DFT results

- nitrogen vacancy near the Si3N4/GaN(1-100) interface, 1.6 Å into the GaN from interface 2, at a site bonded to 4 Ga: HISS (remark: one site in one model; one charge is only metastable; the same calculation in HSE06 missed its lab check) Et − Ev (-1/-2), GaN 4.64 eV
- elementary step Ru(C2H5)Cp(CO)2* → Ru(C2H4)Cp(CO)2* + H* on the Ru(10-15) surface precovered with 4.1 C2H5 species per nm², 1.69 nm² cell: harmonic transition-state theory on r2SCAN+rVV10//rev-vdW-DF2 (remark: the same calculation in rev-vdW-DF2 missed its lab check on clean surfaces' barriers; any barrier to entering the layer is left out; may be too fast, as any rise to the separated fragments isn't counted) log₁₀ of the reaction probability per gas-surface collision at 300 °C, without blocking by the layer 0.0
- defect complex of Cu_In and H near the interface of amorphous HfO2 on amorphous In2O3, 3.2 Å into the amorphous In2O3 from interface 1: HISS (remark: one site in one model; includes a wider rearrangement of the stack; not checked against measurements) binding energy of H relative to a free H atom (positive if bound), charge state +4 before and after binding 5.46 eV, energy required to remove the H atom to a free atom, with the Fermi level at the VBM of amorphous In2O3 5.46 eV
- Ge dangling-bond defect of the Ge_2O≡Ge type near the interface of SiO2 on Ge(001), 0.6 Å into the Ge from interface 1, total charge 0, reaction: Ge• + HCl → Ge-Cl + H: RPBE + transition-state theory with a kT/h prefactor (remark: one path at one site in one model; a route with other bond changes is lower; the released atom ends up bonded, not free; an end point may not be fully relaxed; may include a change elsewhere in the stack; more than one step, with one saddle converged; not checked against measurements) log10 k_−1 (k_−1 in s⁻¹, reverse step, ZPE-corrected) at 125 °C 8.0, log10 k_−1 (k_−1 in s⁻¹, reverse step, ZPE-corrected) at 400 °C 10.2
- amorphous Ga-Zn oxide (Ga:Zn = 1:5), Ga atom (bonded to 4 O; 3.97 Å from the defect) at an O vacancy holding one H (charge +1; as H on metal; the missing O was bonded to 1 Ga and 3 Zn; nearest metals Ga at 1.8 Å, Zn at 2.0 Å, Zn at 2.5 Å, Zn at 2.7 Å and Ga at 3.2 Å): HSE06 on r2SCAN geometries (remark: such values missed their lab check; a learned potential made the glass) ⁷¹Ga quadrupolar coupling constant C_Q -16.4 MHz
- ZrSi2 (Cmcm), off-center O on Si's site, the 4c Si site whose nearest neighbor is Si at 2.39 Å: PBEsol (remark: not checked against measurements) formation energy above that of the most favorable O site, at the Si-rich extreme where the formation energy of a native defect falls to zero 1.44 eV
- the reaction CH3OH* → CH3O* + H* on Ir(111) precovered with 1.9 (MeCp) per nm², 1.61 nm² cell: harmonic transition-state theory on r2SCAN+rVV10//rev-vdW-DF2 (remark: the same calculation in rev-vdW-DF2 missed its lab check on clean surfaces' barriers; any barrier to entering the layer is left out) log₁₀ of the reaction probability per gas-surface collision at 300 °C, without blocking by the layer -2.4
- an O vacancy near the interface of Al2O3 on Ga-terminated GaAs(001), 5.9 Å into the amorphous Al2O3 from interface 2, the lower cation-terminated (001) face of GaAs against Al2O3, at a site bonded to 3 Al: r2SCAN (remark: one site in one model; one charge is only metastable; includes a wider rearrangement of the stack; a lower structure may be missing; the same calculation in HSE06 missed its lab check) Et − Ev (+2/+1), GaAs 1.99 eV